Calculated properties

alpha-Al2O3 (R-3c, no. 167), substitutional chlorine on the oxygen site paired with substitutional yttrium on the aluminum site (ClO–YAl), charge +2, spin 1/2, about C1 symmetry, nucleus: O with 4 Al at 1.87 to 2.01 Å, 2.47 Å from the atom with the most spin by HSE06 => smallest-magnitude principal value of the ¹⁷O hyperfine tensor 2.92 MHz, ¹⁷O A-tensor eigenvalue of intermediate magnitude 2.99 MHz, ¹⁷O HFC principal value A_ii (greatest in magnitude) -44.8 MHz, core spin-polarisation contribution to A_iso(¹⁷O) 13.1 MHz
m-HfO2, substitutional carbon on the oxygen site paired with substitutional calcium on the hafnium site (CO–CaHf), charge 0, spin 1, on the O site with 3 Hf at a mean 2.08 Å, about C1 symmetry, nucleus: O with 3 Hf at 2.02 to 2.10 Å, 2.67 Å from the atom with the most spin by HSE06 => smallest-magnitude principal value of the ¹⁷O hyperfine tensor -7.13 MHz, ¹⁷O A-tensor eigenvalue of intermediate magnitude -7.20 MHz, ¹⁷O HFC principal value A_ii (greatest in magnitude) -19.1 MHz, core spin-polarisation contribution to A_iso(¹⁷O) 3.01 MHz
monoclinic ZrO2 (P2_1/c, no. 14), substitutional fluorine on the oxygen site paired with substitutional nitrogen on the oxygen site (FO–NO), charge -1, spin 1/2, on the O site with 4 Zr at a mean 2.21 Å and the O site with 3 Zr at a mean 2.09 Å, about C1 symmetry, nucleus: O with 4 Zr at 2.14 to 2.30 Å, 2.14 Å from the atom with the most spin by HSE06 => smallest-magnitude principal value of the ¹⁷O hyperfine tensor 5.83 MHz, ¹⁷O A-tensor eigenvalue of intermediate magnitude 7.91 MHz, ¹⁷O HFC principal value A_ii (greatest in magnitude) -12.4 MHz, core spin-polarisation contribution to A_iso(¹⁷O) 3.20 MHz
alpha-quartz SiO2, substitutional hafnium on the silicon site paired with the sodium interstitial (Hf_Si–Na_i), charge 0, spin 1/2, about C1 symmetry, nucleus: O with 1 Si at 1.58 Å, 1 Hf at 2.01 Å and 1 Na at 2.12 Å, 2.01 Å from the atom with the most spin by HSE06 (remark: this charge is never the stable one) => smallest-magnitude principal value of the ¹⁷O hyperfine tensor -34.5 MHz, ¹⁷O A-tensor eigenvalue of intermediate magnitude -35.7 MHz, ¹⁷O HFC principal value A_ii (greatest in magnitude) -42.4 MHz, core spin-polarisation contribution to A_iso(¹⁷O) 0.81 MHz
tetragonal HfSiO4 (I4_1/amd, no. 141), substitutional aluminum on the silicon site paired with substitutional boron on the silicon site (AlSi–BSi), charge -1, spin 1/2, about Cs symmetry, nucleus: O with 1 B at 1.45 Å and 2 Hf at 2.13 to 2.25 Å, 2.5 Å from the atom with the most spin, mean of 2 alike by HSE06 => smallest-magnitude principal value of the ¹⁷O hyperfine tensor 3.96 MHz, ¹⁷O A-tensor eigenvalue of intermediate magnitude 4.20 MHz, ¹⁷O HFC principal value A_ii (greatest in magnitude) -19.5 MHz, core spin-polarisation contribution to A_iso(¹⁷O) 6.39 MHz
cubic In2O3, substitutional magnesium on the indium site paired with substitutional tin on the indium site (MgIn–SnIn), charge +1, spin 1/2, on the In site with 6 O at a mean 2.18 Å and the In site with 6 O at a mean 2.19 Å, about C1 symmetry, nucleus: O with 1 Mg at 2.09 Å and 3 In at 2.20 to 2.25 Å, 2.55 Å from the atom with the most spin by HSE06 => smallest-magnitude principal value of the ¹⁷O hyperfine tensor -3.18 MHz, ¹⁷O A-tensor eigenvalue of intermediate magnitude -3.56 MHz, ¹⁷O HFC principal value A_ii (greatest in magnitude) -80.4 MHz, core spin-polarisation contribution to A_iso(¹⁷O) 22.3 MHz
rutile GeO2 (P4_2/mnm, no. 136), substitutional arsenic on the germanium site paired with substitutional arsenic on the germanium site (AsGe–AsGe), charge +1, spin 1/2, about C2v symmetry, nucleus: O with 3 Ge at 1.87 to 1.90 Å, 4.34 Å from the atom with the most spin, mean of 2 alike by HSE06 (remark: this charge is never the stable one) => smallest-magnitude principal value of the ¹⁷O hyperfine tensor -16.9 MHz, ¹⁷O A-tensor eigenvalue of intermediate magnitude -17.0 MHz, ¹⁷O HFC principal value A_ii (greatest in magnitude) -21.0 MHz, core spin-polarisation contribution to A_iso(¹⁷O) 0.65 MHz
HfZrO4 (Pc, no. 7), substitutional tungsten on the hafnium site paired with the oxygen vacancy (WHf–VO), polar orthorhombic phase, Hf and Zr in alternate (001) planes, charge +3, spin 1/2, on the O site with 2 Hf and 2 Zr at a mean 2.19 Å, about C1 symmetry, nucleus: O with 1 W at 1.81 Å, 1 Hf at 2.38 Å and 1 Zr at 2.40 Å, 1.81 Å from the atom with the most spin by HSE06 => smallest-magnitude principal value of the ¹⁷O hyperfine tensor -0.39 MHz, ¹⁷O A-tensor eigenvalue of intermediate magnitude 4.21 MHz, ¹⁷O HFC principal value A_ii (greatest in magnitude) 8.54 MHz, core spin-polarisation contribution to A_iso(¹⁷O) -4.45 MHz
cubic Y2O3 (Ia-3), Sc on Y's site, charge +1, spin 1/2, on the Y site with 6 O at a mean 2.28 Å, about C1 symmetry, nucleus: O with 1 Sc at 2.29 Å and 3 Y at 2.34 to 2.64 Å, with the most spin by HSE06 => smallest-magnitude principal value of the ¹⁷O hyperfine tensor 75.5 MHz, ¹⁷O A-tensor eigenvalue of intermediate magnitude 76.9 MHz, ¹⁷O HFC principal value A_ii (greatest in magnitude) -270 MHz, core spin-polarisation contribution to A_iso(¹⁷O) 98.5 MHz
anatase TiO2 (I41/amd), N on O's site next to Y on Ti's site, charge +1, spin 1/2, about Cs symmetry, nucleus: O with 1 N at 1.34 Å and 3 Ti at 2.03 to 2.66 Å, 1.34 Å from the atom with the most spin by HSE06 => smallest-magnitude principal value of the ¹⁷O hyperfine tensor 16.8 MHz, ¹⁷O A-tensor eigenvalue of intermediate magnitude 22.3 MHz, ¹⁷O HFC principal value A_ii (greatest in magnitude) -138 MHz, core spin-polarisation contribution to A_iso(¹⁷O) 44.0 MHz
monoclinic Ga2O3, substitutional bismuth on the gallium site (BiGa), charge +1, spin 1/2, on the Ga site with 6 O at a mean 2.00 Å, about Cs symmetry, nucleus: O with 3 Ga at 1.89 to 2.12 Å and 1 Bi at 2.25 Å, 2.25 Å from the atom with the most spin, mean of 2 alike by HSE06 => smallest-magnitude principal value of the ¹⁷O hyperfine tensor -31.7 MHz, ¹⁷O A-tensor eigenvalue of intermediate magnitude -31.8 MHz, ¹⁷O HFC principal value A_ii (greatest in magnitude) -79.0 MHz, core spin-polarisation contribution to A_iso(¹⁷O) 12.8 MHz
antiferrodistortive SrTiO3, substitutional molybdenum on the titanium site (MoTi), charge -1, spin 3/2, about C4h symmetry, nucleus: O with 1 Ti at 1.88 Å, 1 Mo at 2.02 Å and 4 Sr at 2.78 to 2.80 Å, 2.02 Å from the atom with the most spin, mean of 6 alike by HSE06 (remark: some of the distortion may be the host's own) => smallest-magnitude principal value of the ¹⁷O hyperfine tensor 2.77 MHz, ¹⁷O A-tensor eigenvalue of intermediate magnitude 2.83 MHz, ¹⁷O HFC principal value A_ii (greatest in magnitude) 4.22 MHz, core spin-polarisation contribution to A_iso(¹⁷O) -0.03 MHz